Simulation summary

- P42/nmc tetragonal ZrO2, Gd on 18.8% of cation sites, compensating O vacancies on 4.69% of O sites, fully relaxed, single Zr26Gd6O61 SQS: LDA (remark: not checked against measurements; nearer to cubic than to tetragonal) shortest pseudocubic lattice parameter 5.095 Å, pseudocubic lattice parameter b_pc, with a_pc ≤ b_pc ≤ c_pc 5.099 Å, longest pseudocubic lattice parameter 5.101 Å
- orthorhombic antipolar Hf0.5Zr0.5O2 (space group No. 61, Pbca) containing silicon on 12.5% of its cation sites, fully relaxed, single Hf14Zr14Si4O64 SQS: PBEsol (remark: not checked against measurements) shortest pseudocubic lattice parameter 5.004 Å, pseudocubic lattice parameter b_pc, with a_pc ≤ b_pc ≤ c_pc 5.050 Å, longest pseudocubic lattice parameter 5.194 Å
- P42/nmc tetragonal Hf0.5Zr0.5O2, Sc on 6.25% of cation sites, compensating O vacancies on 1.56% of O sites, polar-phase (001) in-plane lattice, ε_∥ = 0%, this phase in its lowest-energy epitaxial orientation, single quasirandom Hf15Zr15Sc2O63 supercell: PBEsol (remark: not checked against measurements) shortest pseudocubic lattice parameter 5.034 Å, pseudocubic lattice parameter b_pc, with a_pc ≤ b_pc ≤ c_pc 5.053 Å, longest pseudocubic lattice parameter 5.233 Å
- Sc-doped monoclinic Hf0.5Zr0.5O2 (P21/c) with Sc on 12.5% of cation sites and charge-compensating vacancies on 3.12% of O sites, fully relaxed, single Hf14Zr14Sc4O62 SQS: LDA (remark: not checked against measurements) shortest pseudocubic lattice parameter 5.084 Å, pseudocubic lattice parameter b_pc, with a_pc ≤ b_pc ≤ c_pc 5.137 Å, longest pseudocubic lattice parameter 5.226 Å
- P42/nmc tetragonal HfO2, Y on 6.25% of cation sites, compensating O vacancies on 1.56% of O sites, polar-phase (111) in-plane lattice, ε_∥ = +2%, this phase in its lowest-energy epitaxial orientation, single quasirandom Hf30Y2O63 supercell: PBEsol (remark: not checked against measurements; the tetragonal cell is distorted, and is tetragonal only on average) shortest pseudocubic lattice parameter 5.090 Å, pseudocubic lattice parameter b_pc, with a_pc ≤ b_pc ≤ c_pc 5.103 Å, longest pseudocubic lattice parameter 5.195 Å
- antipolar orthorhombic HfO2 (Pbca) with 6.25% of the cations replaced by Al and 3.12% of the anions by F, fully relaxed, single Hf30Al2O62F2 SQS: r2SCAN (remark: not checked against measurements) shortest pseudocubic lattice parameter 4.994 Å, pseudocubic lattice parameter b_pc, with a_pc ≤ b_pc ≤ c_pc 5.055 Å, longest pseudocubic lattice parameter 5.197 Å
- orthorhombic antipolar ZrO2 (space group No. 61, Pbca) containing germanium on 12.5% of its cation sites, fully relaxed, single Zr28Ge4O64 SQS: r2SCAN (remark: not checked against measurements) shortest pseudocubic lattice parameter 5.035 Å, pseudocubic lattice parameter b_pc, with a_pc ≤ b_pc ≤ c_pc 5.089 Å, longest pseudocubic lattice parameter 5.224 Å
- antipolar orthorhombic (Pbca) HfO2 with Y on 6.25% of the cation sites, Sc on 6.25% of the cation sites and compensating vacancies on 3.12% of the O sites, stress-free, one quasi-random Hf28Y2Sc2O62 cell: LDA (remark: not checked against measurements) shortest pseudocubic lattice parameter 4.980 Å, pseudocubic lattice parameter b_pc, with a_pc ≤ b_pc ≤ c_pc 5.045 Å, longest pseudocubic lattice parameter 5.172 Å
- antipolar Pbca-Hf0.5Zr0.5O2 with 6.25% of the host cations replaced by yttrium and 1.56% of the oxygen sites left vacant to compensate, fully relaxed, single Hf15Zr15Y2O63 SQS: PBEsol shortest pseudocubic lattice parameter 5.023 Å, pseudocubic lattice parameter b_pc, with a_pc ≤ b_pc ≤ c_pc 5.086 Å, longest pseudocubic lattice parameter 5.245 Å
- P42/nmc tetragonal Hf0.5Zr0.5O2, Ba on 9.38% of cation sites, compensating O vacancies on 4.69% of O sites, fully relaxed, single Zr15Hf14Ba3O61 SQS: HSE06 (remark: not checked against measurements; the tetragonal cell is distorted, and is tetragonal only on average) shortest pseudocubic lattice parameter 5.166 Å, pseudocubic lattice parameter b_pc, with a_pc ≤ b_pc ≤ c_pc 5.173 Å, longest pseudocubic lattice parameter 5.214 Å
- antipolar orthorhombic (Pbca) HfO2 with Ca on 3.12% of the cation sites and compensating vacancies on 1.56% of the O sites, clamped to the polar phase's (111) plane at 0% biaxial strain, in its own lowest orientation, one quasi-random Hf31CaO63 cell: PBEsol (remark: not checked against measurements) shortest pseudocubic lattice parameter 5.007 Å, pseudocubic lattice parameter b_pc, with a_pc ≤ b_pc ≤ c_pc 5.066 Å, longest pseudocubic lattice parameter 5.231 Å
- Y-doped monoclinic ZrO2 (P21/c) with Y on 6.25% of cation sites and charge-compensating vacancies on 1.56% of O sites, polar-phase (001) in-plane lattice, ε_∥ = +3%, this phase in its lowest-energy epitaxial orientation, single quasirandom Zr30Y2O63 supercell: r2SCAN (remark: not checked against measurements) shortest pseudocubic lattice parameter 5.154 Å, pseudocubic lattice parameter b_pc, with a_pc ≤ b_pc ≤ c_pc 5.240 Å, longest pseudocubic lattice parameter 5.454 Å
- P42/nmc tetragonal HfO2, Eu on 12.5% of cation sites, compensating O vacancies on 3.12% of O sites, fully relaxed, single Hf28Eu4O62 SQS: LDA (remark: not checked against measurements; the tetragonal cell is distorted, and is tetragonal only on average) shortest pseudocubic lattice parameter 5.073 Å, pseudocubic lattice parameter b_pc, with a_pc ≤ b_pc ≤ c_pc 5.075 Å, longest pseudocubic lattice parameter 5.080 Å
- t-phase (P42/nmc) ZrO2 with La dopants on 6.25% of cation sites and both compensating (1.56%) and uncompensated (3.12%) vacancies on the O sublattice, fully relaxed, single Zr30La2O61 SQS: r2SCAN (remark: not checked against measurements) shortest pseudocubic lattice parameter 5.123 Å, pseudocubic lattice parameter b_pc, with a_pc ≤ b_pc ≤ c_pc 5.129 Å, longest pseudocubic lattice parameter 5.236 Å
- monoclinic (P21/c) HfO2 with Cd on 3.12% of the cation sites and compensating vacancies on 1.56% of the O sites, stress-free, one quasi-random Hf31CdO63 cell: HSE06 (remark: not checked against measurements) shortest pseudocubic lattice parameter 5.135 Å, pseudocubic lattice parameter b_pc, with a_pc ≤ b_pc ≤ c_pc 5.178 Å, longest pseudocubic lattice parameter 5.310 Å
- antipolar Pbca-HfO2 with 3.12% of the host cations replaced by barium and 1.56% of the oxygen sites left vacant to compensate, polar-phase (001) in-plane lattice, ε_∥ = -3%, this phase in its lowest-energy epitaxial orientation, single quasirandom Hf31BaO63 supercell: r2SCAN+rVV10 (remark: not checked against measurements) shortest pseudocubic lattice parameter 4.869 Å, pseudocubic lattice parameter b_pc, with a_pc ≤ b_pc ≤ c_pc 5.095 Å, longest pseudocubic lattice parameter 5.289 Å
- charge-compensated W-doped monoclinic HfO2 (P21/c) with W on 12.5% of the metal sites and metal vacancies on 6.25% of the metal sites, fully relaxed, single Hf26W4O64 SQS: r2SCAN (remark: not checked against measurements) shortest pseudocubic lattice parameter 5.109 Å, pseudocubic lattice parameter b_pc, with a_pc ≤ b_pc ≤ c_pc 5.149 Å, longest pseudocubic lattice parameter 5.306 Å
- tetragonal P42/nmc phase of ZrO2 in which yttrium replaces 12.5% of the cations, filling consecutive cation planes normal to the polar phase's b axis one at a time, and 3.12% of the oxygen atoms are removed for charge balance, fully relaxed Zr28Y4O62 supercell: r2SCAN shortest pseudocubic lattice parameter 5.141 Å, pseudocubic lattice parameter b_pc, with a_pc ≤ b_pc ≤ c_pc 5.145 Å, longest pseudocubic lattice parameter 5.184 Å
- monoclinic (P21/c) HfO2 with Al on 6.25% of the cation sites and Ta on 6.25% of the cation sites, clamped to the polar phase's (001) plane at +2% biaxial strain, in its own lowest orientation, one quasi-random Hf28Al2Ta2O64 cell: PBEsol (remark: not checked against measurements) shortest pseudocubic lattice parameter 5.077 Å, pseudocubic lattice parameter b_pc, with a_pc ≤ b_pc ≤ c_pc 5.080 Å, longest pseudocubic lattice parameter 5.334 Å
- antipolar orthorhombic (Pbca) HfO2 with Zr on 75% of the cation sites, with the dopants filling adjacent cation planes in turn, normal to the polar phase's a axis, stress-free, Zr24Hf8O64 cell: LDA shortest pseudocubic lattice parameter 4.977 Å, pseudocubic lattice parameter b_pc, with a_pc ≤ b_pc ≤ c_pc 5.023 Å, longest pseudocubic lattice parameter 5.203 Å
- antipolar Pbca-ZrO2 with 6.25% of the host cations replaced by aluminum and 1.56% of the oxygen sites left vacant to compensate, polar-phase (111) in-plane lattice, ε_∥ = -2%, this phase in its lowest-energy epitaxial orientation, single quasirandom Zr30Al2O63 supercell: r2SCAN+rVV10 (remark: not checked against measurements) shortest pseudocubic lattice parameter 5.010 Å, pseudocubic lattice parameter b_pc, with a_pc ≤ b_pc ≤ c_pc 5.052 Å, longest pseudocubic lattice parameter 5.191 Å
- polar orthorhombic (Pca21) HfO2, coherent with the (101) plane of the polar phase at -2% biaxial strain, in its own most stable orientation: r2SCAN+rVV10 (remark: not checked against measurements) shortest pseudocubic lattice parameter 4.918 Å, pseudocubic lattice parameter b_pc, with a_pc ≤ b_pc ≤ c_pc 5.036 Å, longest pseudocubic lattice parameter 5.229 Å
- monoclinic P21/c phase of ZrO2 with 12.5% of its cations replaced by silicon atoms grouped on neighbouring sites, fully relaxed Zr28Si4O64 supercell: r2SCAN+rVV10 (remark: not checked against measurements; the monoclinic phase is strongly distorted) shortest pseudocubic lattice parameter 5.093 Å, pseudocubic lattice parameter b_pc, with a_pc ≤ b_pc ≤ c_pc 5.098 Å, longest pseudocubic lattice parameter 5.372 Å
- P42/nmc tetragonal ZrO2, Be on 6.25% of cation sites, compensating O vacancies on 3.12% of O sites, fully relaxed, single Zr30Be2O62 SQS: PBEsol (remark: not checked against measurements) shortest pseudocubic lattice parameter 5.060 Å, pseudocubic lattice parameter b_pc, with a_pc ≤ b_pc ≤ c_pc 5.064 Å, longest pseudocubic lattice parameter 5.146 Å